Calculated properties

compound & case & functional & remark & result \\
\hline
otherwise clean InP(110) surface & reaction CH3* → CH3(g) (desorption of a radical) at a surface In atom, with a bare neighbouring P atom, 1.47 nm² surface cell & r²SCAN+rVV10 & - & length of the In-C bond before it breaks 2.16 Å \\
third intermediate in the aqueous cleavage of the Si-N bond of Si(NH2)(OH)2-N(SiH3)2 (a cluster model of silicon nitride) by HF2⁻ & 3 further explicit waters, etchant at 1 mol/L, associative path; at this point: adduct & B3LYP-D4/C-PCM & - & distance between the central Si and the leaving N 2.059 Å \\
clean Pt(111) surface & one impact of a neutral 6.8 eV Xe atom, projectile launched 30° from the normal, aimed to miss one top-layer platinum atom by 1.38 Å and another by 1.86 Å, 0 K substrate, taken when the projectile feels the strongest force & r²SCAN+rVV10 on r²SCAN geometries & not checked against measurements; one trajectory, not a mean & potential energy relative to the slab at rest and the projectile at infinity 2.83 eV \\
amorphous indium gallium zinc oxide with an atomic ratio of In:Ga:Zn = 1:2:1 & O atom (bonded to 2 Ga and 1 Zn at 1.84 to 1.95 Å), pristine, quenched model 1 & r2SCAN & such values missed their lab check; a learned potential made the glass & ¹⁷O NMR quadrupolar coupling parameter C_Q 4.99 MHz; η (EFG) 0.57 \\
gas-phase DI process CF3SO3H + e⁻ → OH + [CF3SO2]⁺ (loosely bound adduct of its fragments) + 2 e⁻ & parent molecule: trifluoromethanesulfonic acid & CCSD(T)//ωB97X-D3(BJ) & not checked against measurements & thermochemical threshold Eth(0 K) 13.20 eV \\
free-standing ZrO2 slab (parent phase: polar orthorhombic Pca21, orientation: (111), cation layers: 8) & polar along c, both faces bare & r²SCAN+rVV10 & not checked against measurements; includes the effect of the field from its faces' net charge & half the slab's total excess 2D stress along the 7.17 Å lattice vector (tensile positive) 2.09 N/m; excess in-plane normal force per unit width per face perpendicular to the 7.17 Å cell edge (positive in tension) 2.37 N/m; excess shear stress per face along the 7.17 Å cell edge (absolute value) 0.49 N/m \\
pristine (001) facet of monoclinic-phase WO3 & ordered monolayer of the thiol C12H10S (R-SH → RS* + H*, R = biphenyl-4-yl, H* on a surface anion), Γ = 1.84 molecules nm⁻², 1/cell & r²SCAN+rVV10 on rev-vdW-DF2 geometries & this kind of calculation missed its lab check; such changes were mostly too negative; protons moved, so the layer isn't quite the equation's product & vacuum level shift ΔE_vac on coating, excluding band bending -1.25 eV \\
aluminum arsenide & F atom occupying an As lattice site (F_As), off-centre F configuration, q = +2, n_def = 1 × 10^20 cm^-3, phonon–electron scattering omitted & HSE06 (partly with r²SCAN force constants) + T-matrix and Boltzmann transport & the same calculation in r2SCAN missed its lab check on dopants that give free carriers; the defect's scattering is probably a little low & κ_lat at 300 K with the defect modeled as a pure force-constant perturbation 24.6 W m-1 K-1 \\